SrRuZnH6 (space group F-43m)
functional: HSE
calculated band gap: 3.6 eV

phosphorus oxynitride (space group Ima2)
functional: HSE
calculated least direct gap: 7.44 eV
density: 2.53 g/cm³